Computed values

- chalcopyrite CuBSe2 (I-42d): r2SCAN with independent particles and HSE06's gap, where absorption reaches 1 per μm (remark: 0.66 eV above the gap) E(α = 1 μm⁻¹) 3.04 eV
- cesium tungstate (Pnma): HSE calculated minimum direct band gap 6.54 eV
- PdFe3 (Fm-3m): r²SCAN total magnetic moment per atom 2.31 μ_B/atom
- FeBi2O6 (P321): PBEsol+DMFT at 600 K with no U on the anions T_vis of a 10 nm metal film from DMFT 65 %, conductivity spectral weight from 0 to 0.5 eV in DMFT, normalised to its band-theory value 48 %, solar absorptivity of the planar metal surface from dynamical mean-field theory 71 %, α_DMFT(λ = 633 nm) 21.5 per μm, reflectivity at 633 nm (DMFT) 23 %, paramagnetic band gap in the DMFT optical calculation 0.0 eV
- Sc3PbC (Pm-3m): r²SCAN mean atomic volume 18.8 A^3/atom
- Na2Si2S5 (Cmcm): HSE calculated bandgap energy 4.50 eV
- IrSbTe (P2_13): r²SCAN a-axis lattice thermal conductivity at room temperature (r2SCAN, phonon BTE) 17.75 W/(m K), phonon thermal conductivity along b at room temperature from r²SCAN Boltzmann transport calculations 17.75 W/(m K), lattice thermal conductivity along the c axis at room temperature (BTE, r2SCAN) 17.75 W/(m K), cutoff MFP giving half of the total lattice thermal conductivity at room temperature by the BTE with the r2SCAN meta-GGA 74.8 nm, direction-averaged phonon thermal conductivity of the isotopically pure crystal at room temperature from the Boltzmann transport equation with r2SCAN 18.50 W/(m K), four-phonon contribution to the total scattering rate of heat-carrying phonons at room temperature (BTE, r2SCAN) 4.2 %
- half-Heusler LiMgBi (F-43m): r2SCAN+rVV10 mean atomic volume 25.6 A^3/atom
- MgV5O12 (P1): r2SCAN+U (remark: without scattering by spins) r2SCAN+U phonon thermal conductivity in the a direction at room temperature from Boltzmann transport theory 2.69 W/(m K), b-axis κ_L at room temperature from the phonon BTE with r2SCAN+U 2.02 W/(m K), κ_ph ∥ c (300 K, BTE, r2SCAN with Hubbard U) 2.07 W/(m K), lattice thermal conductivity along the most conductive direction at room temperature (BTE, r2SCAN+U) 2.75 W/(m K), r2SCAN+U BTE mean phonon thermal conductivity at room temperature neglecting phonon-isotope scattering 2.20 W/(m K)
- Ta2Se3 (P2_1/m): r2SCAN+rVV10 formation energy per atom -0.87 eV/atom
- PdBaAs (P2_13): r²SCAN shear modulus 20 GPa, E 54 GPa
- NaAg2GaF6 (P21/c): r²SCAN static k value 7.6
- In3YN4 (Cm), temperature: 300: Boltzmann equation in the hybrid HSE06 average lattice thermal conductivity at room temperature from the Boltzmann transport equation (HSE06) 48.79 W/(m K), lowest directional lattice thermal conductivity at room temperature from the Boltzmann transport equation with HSE06 41.50 W/(m K), max/min LTC anisotropy at room temperature (DFT-HSE06 + BTE) 1.39, average phonon broadening relative to mode frequency at room temperature from the BTE with the HSE06 hybrid functional 0.30 %, HSE06 BTE fraction of phonon thermal conductivity arising from intermode tunneling at room temperature 0.00 %
- Cd3Au2 (P-3m1): r²SCAN rms electron velocity at the Fermi level 11.68 10⁵ m/s, intraband plasma frequency for a-axis polarisation 7.47 eV, plasma frequency ω_p along b 7.47 eV, plasma frequency ω_p along c 7.17 eV
- SnS2 (Fd-3m): r²SCAN mean atomic volume 23.7 A^3/atom
- VHo3O6 (R-3): r2SCAN+U (remark: 4f moments left out; the magnetic order is undecided) maximum local magnetic moment 1.59 μB, magnetic polarization J 0.00 T, energy of the lowest non-ferromagnetic order relative to the ferromagnetic state 0.0 meV per magnetic atom